Computed values

Q: What does HSE06 give for V_O with added H near the a-HfO2/a-SiO2 interface (distance from interface 1 into the amorphous HfO2: 0.3 Å) (remark: one site in one model; this method missed its lab check)?
A: The 177Hf isotropic hyperfine interaction at the main spin-bearing atom, charge state 0 is 161.6 MHz.